## SiH2(SiH2)5 + OH⁻ reaction in water (Si-Si cleavage at SiH2-SiH2, ring cluster model of a-Si), plus 3 explicit H2O, etchant conc. 1 M, proceeding associatively
r2SCAN-D4/SMD//B3LYP-D4 results
remark: this method missed its lab check
Gibbs free energy barrier at 25 °C (largest rise from the reactants or any preceding minimum): 53.0 kJ mol⁻¹
log10 k (Eyring, per bond, k in s⁻¹, 25 °C, 1 M etchant): 3.5

## the aqueous cleavage of the Si-H bond of SiH(GeH3)2-H (a cluster model of SiGe) by F⁻, 3 further explicit waters, etchant at 1 mol/L, associative path
ωB97M-V/C-PCM//B3LYP-D4 results
remark: this method missed its lab check
Gibbs free energy barrier at 25 °C (largest rise from the reactants or any preceding minimum): 119.6 kJ mol⁻¹
log10 k (Eyring, per bond, k in s⁻¹, 25 °C, 1 M etchant): -8.2

## aqueous cleavage of the Si-C bond of Si(OH)3-CH2Cl (a cluster model of a low-k film, as made or after a plasma) by water, associative reaction in pure water with 3 more waters included explicitly, alternative to the lowest route found
r2SCAN-D4/SMD//B3LYP-D4 results
remark: this method missed its lab check
Gibbs free energy barrier at 25 °C (largest rise from the reactants or any preceding minimum): 157.8 kJ mol⁻¹

## Si–Cl bond-breaking reaction in the aqueous acid hydrolysis of SiCl(OH)2-Cl by H3O⁺, plus 3 explicit H2O, etchant conc. 1 M, proceeding associatively
ωB97M-V/C-PCM//B3LYP-D4 results
remark: this method missed its lab check; probably too high, as the hydronium must stay beside the bond
Gibbs free energy barrier at 25 °C (largest rise from the reactants or any preceding minimum): 72.2 kJ mol⁻¹
log10 k (Eyring, per bond, k in s⁻¹, 25 °C, 1 M etchant): 0.1